DFT results

Ag3NbS4 [Pmn21] by DFT (r2SCAN) → incompressibility 53 GPa
Sc4Bi2PSe [P2/m] by DFT (r2SCAN) → incompressibility 77 GPa
K8PuO6 [R-3] by r2SCAN+rVV10 → incompressibility 19 GPa
SrCr5Se8 [Cm] by DFT (r2SCAN) → incompressibility 55 GPa
Ta2MnPt9 [P4/mmm] by DFT (r2SCAN) → incompressibility 254 GPa
Y4SbAs2Te [P2/m] by r2SCAN+rVV10 → incompressibility 76 GPa
BaRu2BP [I4mm] by DFT (r2SCAN) → incompressibility 95 GPa
Bi4GeTe6S [P-3m1] by r2SCAN+rVV10 → incompressibility 32 GPa